{"compound": "aluminum with 2 CH₃CH(CH₂)CH₃ ligands on the Al/Sc-terminated Al₃Sc(111) surface", "method": "rev-vdW-DF2", "shortest bond from adsorbate Al to surface Al [Å]": 2.66, "minimum adsorbate–surface Al–Sc distance [Å]": 2.84, "minimum adsorbate–surface C–Sc distance [Å]": 2.73, "minimum adsorbate–surface H–Sc distance [Å]": 2.28, "largest Al-C bond length inside the adsorbate [Å]": 2.03, "maximum C-C bond length within the adsorbate [Å]": 1.54}
{"compound": "Al(acac)(CH3) adsorbed on Al-terminated θ-CuAl2(001)", "system": "acac: acetylacetonate", "method": "rev-vdW-DF2", "shortest bond from adsorbate Al to surface Al [Å]": 2.67, "minimum adsorbate–surface C–Al distance [Å]": 2.17, "minimum adsorbate–surface O–Al distance [Å]": 1.86, "adsorbate Al–C bond length [Å]": 1.96, "maximum C-C bond length within the adsorbate [Å]": 1.52, "largest Al-O bond length inside the adsorbate [Å]": 1.87}
{"compound": "Al(CH3)3 adsorbed on Al-terminated RuAl(100) precovered with 1.2 (EtCp) per nm²", "system": "in-plane cell area 1.61 nm²", "method": "rev-vdW-DF2", "remark": "the search may have missed a lower arrangement of the layer", "shortest bond from adsorbate Al to surface Al [Å]": 2.60, "minimum adsorbate–surface Al–Ru distance [Å]": 2.67, "minimum adsorbate–surface C–Al distance [Å]": 2.25, "largest Al-C bond length inside the adsorbate [Å]": 2.14}